DFT results

crystal	method	remark	Si-C distance in the transition state (breaking bond) [Å]	magnitude of the transition state's imaginary frequency (rigid slab) [cm-1]	net Bader charge on the adsorbate in the transition state [e]	zero-point correction to the forward barrier [eV]
reaction [CH3][N]1[SiH]2[N]([CH3])[C]12[CH3]* → cyclo[C(CH3)N(CH3)SiHN(CH3)]* on Ni/Si-terminated NiSi(010) (axes b < a < c)	rev-vdW-DF2	it probably has a faster way to split; an earlier saddle may be higher; further bonds break past the saddle	2.72	149	-1.00	-0.01